{"formula": "Hg₄MgSTe₄", "sg": "Imm2, orthorhombic", "case": "uniaxially strained by -3% along [001]", "xc": "HSE06", "average volume per atom [Å³/atom]": 32.4}